Computed values

formula, symmetry, system, functional, remark, result
homogeneous gas reaction in which SiH(CH3)3 and Zn(C2H5)2 swap ligands to yield SiH(CH2CH3)(CH3)2 and Zn(C2H5)(CH3), -, -, r2SCAN-D4//ωB97X-D3(BJ), not checked against measurements, enthalpy of reaction at 298 K -8.0 kJ mol⁻¹
protonolysis reaction BBr3(g) + HCl(g) → BBr2Cl(g) + HBr(g), -, -, ωB97X-D3(BJ), -, length of the reacting B–Br bond in the first reactant 1.89 Å; Mayer bond index for the B-Br bond that reacts in the first reactant 1.38; first reactant's Hirshfeld charge on boron 0.09 e; internuclear distance of the reacting H–Cl bond in the second reactant 1.28 Å; BO_Mayer(H–Cl) of the reacting bond in reactant 2 0.99
zircon-type HfSiO4, -, "diffusion of interstitial La, path: the lowest for long-range travel along one line, charge +3", DFT-PBEsol, not checked against measurements, "migration barrier 1.55 eV; pressure derivative of the migration barrier, dE_m/dP 4.5 Å³; slope of migration energy vs. tensile biaxial strain in the (001) plane -450 meV/%; lower limit over orientations of the slope of hopping barrier versus tensile strain, uniaxial loading along [100] -263 meV/%; largest (most positive) strain coefficient of the migration energy among orientations, under uniaxial tension along [100] -160 meV/%"
Si-O bond breaking by HF(aq) plus H3O⁺(aq) in SiO2 modeled as a SiF3-OSi(OSiH3)3 cluster, -, "associative route in 1 M pre-associated etchant with 3 extra explicit solvent waters, an alternative to the lowest-lying route located", LC-ωPBE-D3(BJ)/SMD//B3LYP-D4, this method missed its lab check, maximum Gibbs energy rise from the reactants or any minimum to a later transition state at 25 °C 51.1 kJ mol⁻¹
fluorinated wurtzite ZnO(10-10) with 11.9 F/nm², -, "reaction Zn(OCH3)* + F* + CH3OH(g) → Zn(OCH3)2* + HF(g) at a top Zn atom (originally bonded to 4 F and 1 O), in-plane supercell area: 1.34 nm2", r2SCAN+rVV10, "not checked against measurements; the surface is metastable, as it has a lower form", energy change on ligand uptake 0.06 eV
metal-ferroelectric-metal stack of (001)-oriented P4mm KNbO3 and Al(001) electrodes at zero bias, -, "16 cation planes thick, ending in NbO2 below and KO above, fcc Al strained to fit the film, abrupt single-domain model, polarized away from the top interface", r2SCAN+rVV10, "not checked against measurements; an electrode reconstructed; carriers spilled into the film in r2SCAN+rVV10, so barriers and fields reflect a pinned band edge, not the interface", film-center-to-bulk ratio of out-of-plane polarization 75 %
"gaseous N,N'-di-tert-butylacetamidine (HtBu-amd)", -, "C atom (bonded to N and 3 C; C-N 1.47 Å, C-C 1.53 Å), isolated-molecule calculation", PBEsol ΔSCF on r2SCAN+rVV10 geometries, -, "C 1s binding energy (referenced to the vacuum level, calibrated to one measured line) 291.55 eV; C 1s CLS relative to C coordinated to 4 H in an isolated CH4 molecule 0.71 eV"
diamond cubic Si, -, "Cd_{Si} defect, charge +1, spin 3/2, about Td symmetry, nucleus: Si with 4 Si at 2.35 Å, 7.72 Å from the atom with the most spin, mean of 12 alike", r2SCAN on HSE06 geometries, the isotropic part lacks core polarization, ²⁹Si isotropic hyperfine coupling constant -2.22 MHz; ²⁹Si dipolar hyperfine coupling T (A∥ = a_iso + 2T) -0.81 MHz
WS2/CuInP2S6 heterostructure (monolayer on polar monolayer), -, "cells: 2×2 on 1×1, strained to fit: polar layer, polar-layer dipole: away from WS2, contact side: Cu-free", rev-vdW-DF2 with spin-orbit coupling, not checked against measurements, VBO (WS2 − polar layer) 0.812 eV; WS2 VBM vs. vacuum below the polar layer -5.316 eV
SiBrI_ads → SiI_ads + Br_ads on silicon-terminated TiSi2(111) with the C54 structure, -, -, r2SCAN+rVV10//rev-vdW-DF2, the same calculation in rev-vdW-DF2 missed its lab check; the saddle has no imaginary mode on a rigid slab, Ea from the adsorbed reactant 0.53 eV
La3RuI3, P21/m, "r2SCAN structure, axes b < a < c", PBEsol + Boltzmann transport with a constant relaxation time, "the same calculation in r2SCAN missed its lab check on Hall coefficients for a constant mean free path; without dispersion, so weakly bound layers or chains may lie too far apart; its Fermi surface is small, so slight doping could change this greatly; it has a gap, or nearly one, in some functional, so may be no metal; so anisotropic that a polycrystal's value can lie far from the mean", "orientation-averaged normal Hall coefficient at 295 K (low field, negative for n-type conduction) 230 ×10⁻¹⁰ m³/C"
second transition state for cleavage of the Si–N bond in the SiCN cluster model Si(OH)3-NHCH3 by OH⁻ in water, -, "3 further explicit waters, etchant at 1 mol/L, associative path; at this point: H transfer", ωB97M-V/SMD//B3LYP-D4, -, Wiberg bond order between the central Si and the leaving N 0.54; central Si atomic charge (IAO) 1.83 e; IAO partial charge of the leaving nitrogen atom -0.75 e
fcc Cu, -, Y_{Cu} defect, DFT-r2SCAN, the same calculation in PBEsol missed its lab check, "one third of the trace of the isotropic elastic dipole tensor, Tr(P)/3 (positive if the defect expands the lattice) 17.0 eV"
amorphous Ta2O5 with 4.7 OH/nm², -, "reaction MoCl5 → MoCl4* + Cl* at a full inhibitor layer of acetylacetone (enol) (bound by Hacac + OH* → C5H7O2* + H2O; 3.1 per nm²), less one molecule per cell,, in-plane cell area 1.27 nm², pressure of the gas 10 Pa", transition-state theory on optB88-vdW//r2SCAN+rVV10, "not checked against measurements; a product has no bond to the surface, and might desorb; from a constrained structure, not a true saddle; one patch of a glass that a learned potential made; other bonds change too; the product can fall back, so it assumes a further step that takes 1 s; the reference layer relaxed to a lower form; the slab has a lower form; with estimated vibrations", "log10 of the net turnover frequency in s⁻¹ at 250 °C, neglecting competing reactions 3.8; log10 of the net turnover frequency in s⁻¹ at 400 °C, neglecting competing reactions 1.5; log10 of the net turnover frequency in s⁻¹ at 550 °C, neglecting competing reactions -1.2"
anatase TiO2 with 2 Al for Ti and 1 O vacancy in 8 formula units, -, "one quasi-random cell, stress-free, space group P-1, the ideal anatase cell's axes a ≤ b", PBEsol on r2SCAN+rVV10 geometries, this method missed its lab check; the anatase cell is partly reconstructed, optical dielectric constant ε_opt (E ∥ a) 5.52; ε∞ along b 5.54; electronic (ion-clamped) permittivity along c 5.57
bare amorphous InGaZnO4, -, "Si atom (in C6H18N3Si; bonded to 3 N, and to O of the surface) of reacted SiH(NMe2)3 (split into C6H18N3Si (on O and Zn) and H (on Ga)), coverage 0.86 per nm²", r2SCAN+rVV10, "one small patch, and a learned potential made the glass; other products may be lower", d_min(Si–N) 1.71 Å; longest Si–N bond length 1.86 Å; Si–O(surf) bond length 1.60 Å; perpendicular height above the outermost heavy atom of the adsorbate-free substrate 1.3 Å
Σ43 (556)[1-10] symmetric tilt grain boundary in bcc Ta, -, -, DFT-r2SCAN, a lower structure may exist; may depend on the cell's size, "min. Ta-Ta interatomic distance, d_min 2.61 Å"
rock-salt MgO, -, "H_{i}–H_{i}, charge -1, spin 1/2, about D2h symmetry, nucleus: Mg with 1 H at 2.04 Å and 6 O at 2.04 to 2.19 Å, 2.04 Å from the atom with the most spin, mean of 4 alike", r2SCAN on HSE06 geometries, this charge is never the stable one; the isotropic part lacks core polarization, isotropic HFCC of magnesium-25 -1.89 MHz; dipolar hyperfine constant b(²⁵Mg) with A∥ = a + 2b -0.87 MHz
gas-phase dissociative electron attachment e⁻ + IrMe(CO)3 → Ir(CO)3⁻ + CH3, -, -, ωB97M-V//ωB97X-D3(BJ), not checked against measurements, thermochemical reaction threshold ΔE(0 K) 0.43 eV
the gas-phase dissociative electron attachment e⁻ + GaMe(NMe2) → GaMe + NMe2⁻, -, -, r2SCAN-D4//ωB97X-D3(BJ), not checked against measurements, thermochemical reaction threshold ΔE(0 K) 1.18 eV
polar orthorhombic Hf0.5Zr0.5O2 (space group 29) with a cation-site Ti fraction of 6.25%, -, "(001) thin film, in-plane biaxial strain +2%, one Hf15Zr15Ti2O64 quasirandom supercell, homogeneous ferroelectric switching along the Pbcm path in which O²⁻ penetrates the cation planes", HSE06 on r2SCAN+rVV10 geometries, not checked against measurements, "transition-state energy for polarization switching, relative to the initial polar state 195.7 meV per formula unit"
gaseous Co(NO), -, name: nitrosylcobalt, r2SCAN-D4//ωB97X-D3(BJ), "not checked against measurements; not a one-electron transition, so may not be a spectrum's first strong band", VDE of the anion 1.41 eV
elementary step Ni(cyclo[CCHCHCHCH])(ads) → Ni(ads) + cyclo[CCHCHCHCH](ads) on the Ni(111) surface, -, -, RPBE//rev-vdW-DF2, the saddle has no imaginary mode on a rigid slab, Ea from the adsorbed reactant 0.78 eV
gaseous ReO2(NH2)⁻, -, "doublet, anion of: amidodioxorhenium", ωB97X-D3(BJ), -, zero-point vibrational energy (ZPVE) 0.811 eV; lowest harmonic wavenumber ν̃_min 114 1/cm; highest harmonic frequency 3664 1/cm